{"compound": "monoclinic Mg2Rh3Al5 intermetallic", "space_group": "C2/c", "method": "r2SCAN meta-GGA", "enthalpy of formation [eV/atom]": -0.66}
{"compound": "monoclinic KRe4O8F13", "space_group": "C2", "method": "r²SCAN+rVV10", "enthalpy of formation [eV/atom]": -2.27}
{"compound": "rhombohedral Pt2SbTe", "space_group": "R3m", "method": "r²SCAN+rVV10", "enthalpy of formation [eV/atom]": -0.32}
{"compound": "orthorhombic barium bismuth copper sulfide (BaBi2CuS4)", "space_group": "Cmcm", "method": "r²SCAN+rVV10", "enthalpy of formation [eV/atom]": -0.84}
{"compound": "CsBaCrH6", "space_group": "P3m1", "method": "r2SCAN meta-GGA", "enthalpy of formation [eV/atom]": -0.35}
{"compound": "orthorhombic Sc5In3 intermetallic", "space_group": "Cmmm", "method": "r2SCAN meta-GGA", "enthalpy of formation [eV/atom]": -0.44}
{"compound": "hexagonal Y3IrAg2In3 intermetallic", "space_group": "P-62m", "method": "r2SCAN meta-GGA", "enthalpy of formation [eV/atom]": -0.59}
{"compound": "monoclinic lithium protactinium tin selenide (Li2PaSn3Se6)", "space_group": "C2/m", "method": "r²SCAN+rVV10", "enthalpy of formation [eV/atom]": -0.95}
{"compound": "orthorhombic zirconium germanide (Zr2Ge)", "space_group": "Pnma", "method": "r2SCAN meta-GGA", "enthalpy of formation [eV/atom]": -0.72}
{"compound": "orthorhombic Sc3Au intermetallic", "space_group": "Pnma", "method": "r2SCAN meta-GGA", "enthalpy of formation [eV/atom]": -0.51}
{"compound": "orthorhombic ScPt6Zn5 intermetallic", "space_group": "Cmmm", "method": "r2SCAN meta-GGA", "enthalpy of formation [eV/atom]": -0.77}
{"compound": "monoclinic ordered GeI0.5Cl1.5", "space_group": "C2/m", "method": "r²SCAN+rVV10", "enthalpy of formation [eV/atom]": -0.74}
{"compound": "orthorhombic Sc2Ag3In3 intermetallic", "space_group": "Pmmm", "method": "r2SCAN meta-GGA", "enthalpy of formation [eV/atom]": -0.27}
{"compound": "rhombohedral sodium lead ruthenium oxide (Na2PbRu3O8)", "space_group": "R3m", "method": "r2SCAN meta-GGA", "enthalpy of formation [eV/atom]": -1.30}
{"compound": "orthorhombic MgMn5Pd6 intermetallic", "space_group": "Cmmm", "method": "r2SCAN meta-GGA", "enthalpy of formation [eV/atom]": -0.56}
{"compound": "Cs2LiSbBr6", "space_group": "Fm-3m", "method": "r²SCAN+rVV10", "enthalpy of formation [eV/atom]": -1.49}